Computed values

According to HSE06 ΔSCF, an added N atom (bonded to 3 C at 1.57 to 1.58 Å; 1.1 Å into the 4H-SiC from the interface at the Si face (0001) of 4H-SiC) at a Si dangling bond (backed by three C) with N in place of the Si (charge 0; 1.1 Å into the 4H-SiC from the interface at the Si face (0001) of 4H-SiC) in a stack of 4H-SiC/SiO2 heterostructure formed on the polar faces (remark: atoms' shifts narrowly missed their lab check; one small model of the interface) has a core-level N 1s binding energy (from the valence band maximum of 4H-SiC, calibrated to one measured line) of 397.57 eV.
According to PBEsol ΔSCF on r2SCAN+rVV10 geometries, a surface N atom (bonded to 3 Al, and to Al of the adsorbate; 1.7 Å below the adsorbate-free surface's top heavy atom) beside the adsorbed product of the step N-AlMe2* + N2H4 → N-AlMe(NHNH2)* + CH4 (earlier: AlMe3 monomer binds at N-H and loses Me as CH4) on AlN (10-10) face with all top aluminum sites singly occupied by NH2 and all top nitrogen sites singly occupied by hydrogen (adsorbed at a surface density of 1.08 × 10¹⁴ per cm²) (remark: its lab check passed, but had no case like this; the product may have lower forms) has a core-level N 1s binding energy (from the vacuum level of the adsorbate-free surface, calibrated to one measured line) of 401.01 eV and a core-level N 1s binding-energy shift (relative to the substrate's own line) of 0.06 eV.
At the RPBE ΔSCF on r2SCAN+rVV10 geometries level, a surface N atom (bonded to 5 Ti, and to C of the adsorbate; level with the adsorbate-free surface's top heavy atom) beside intact adsorbed COS on pristine TiN(100) (adsorbed at a surface density of 0.86 × 10¹⁴ per cm²) (remark: its lab check passed, but had no case like this) shows a core-level N 1s binding energy (from the Fermi level, calibrated to one measured line) of 397.89 eV and a core-level N 1s binding-energy shift (relative to the substrate's own line) of 0.67 eV.
According to r2SCAN ΔSCF on r2SCAN+rVV10 geometries, an N atom (in C11H24HfN3; bonded to 2 C and Hf; N-C 1.45 Å, N-Hf 2.03 Å) of reacted HfCp(NMe2)3 (turned into C11H24HfN3 (with H from the slab, on O)) on β-Si3N4(0001) surface with 6.0 OH and 6.0 NH groups per nm² (adsorbed at a surface density of 0.67 × 10¹⁴ per cm²) (remark: its lab check passed, but had no case like this; the surface is metastable, as it has a lower form; other products may be lower) has a core-level N 1s binding energy (from the vacuum level of the adsorbate-free surface, calibrated to one measured line) of 402.92 eV, a core-level N 1s binding-energy shift (relative to the substrate's own line) of 0.10 eV, an initial-state part of the N 1s shift (relative to the substrate's own line) of -0.14 eV and a final-state (screening) part of the N 1s shift (relative to the substrate's own line) of 0.24 eV.
At the HSE06 ΔSCF on r2SCAN+rVV10 geometries level, an N atom (in C12H31MoN4; bonded to 2 C and Mo; accepting an H bond from O) of reacted Mo(NtBu)2(NMe2)2 (turned into C12H31MoN4 (with H from the slab, on O)) on amorphous Al2O3 bearing 7.2 OH groups per square nanometer (adsorbed at a surface density of 0.45 × 10¹⁴ per cm²) (remark: its lab check passed, but had no case like this; one small patch, and a learned potential made the glass; the surface is metastable, as it has a lower form; other products may be lower) shows a core-level N 1s binding energy (from the vacuum level of the adsorbate-free surface, calibrated to one measured line) of 403.43 eV.
At the r2SCAN ΔSCF on r2SCAN+rVV10 geometries level, an N atom (bonded to O and Co, and to 2 Ru of the surface) of intact adsorbed Co(CO)3(NO) on pristine Ru(0001) (adsorbed at a surface density of 0.99 × 10¹⁴ per cm²) (remark: its lab check passed, but had no case like this; partly dissociated, with a bond stretched by over 18%) shows a core-level N 1s binding energy (from the Fermi level, calibrated to one measured line) of 398.87 eV.
At the PBEsol ΔSCF on r2SCAN+rVV10 geometries level, an N atom (in ClH3NSi; bonded to 2 H and Si; accepting an H bond from O, donating an H bond to O) of the adsorbed product of the step O-SiHCl2* + NH3 → O-SiHCl(NH2)* + HCl (earlier: SiHCl3 binds at O-H and loses Cl as HCl) on (101)-oriented α-cristobalite SiO2 with a single-silanol surface concentration of 4.9 × 10¹⁴ cm⁻² (adsorbed at a surface density of 0.61 × 10¹⁴ per cm²) (remark: its lab check passed, but had no case like this; the product may have lower forms) shows a core-level N 1s binding energy (from the vacuum level of the adsorbate-free surface, calibrated to one measured line) of 404.99 eV.